Simulation summary

| crystal | case | method | ε(0/-) − Ev [eV] | Ec − ε(0/-) [eV] | ε(-/2-) − Ev [eV] | Ec − ε(-/2-) [eV] |
|---|---|---|---|---|---|---|
| orthorhombic BaZn2As2 | vacant Ba site (Va(Ba)) | r²SCAN with HSE06 band edges | 0.01 | 0.77 | 0.04 | 0.74 |